DFT results

At the r²SCAN level, thorium monotelluride (P-6m2, No. 187) shows a lowest plasma frequency of any direction of 0.81 eV, a highest plasma frequency of any direction of 1.70 eV, a root-mean-square Fermi velocity of 2.94 10⁵ m/s, a resistivity times mean free path of 73.8 10⁻¹⁶ Ω m², a resistivity times mean free path, along the best axis of 55.5 10⁻¹⁶ Ω m² and a resistivity times mean free path, along the worst axis of 217.1 10⁻¹⁶ Ω m².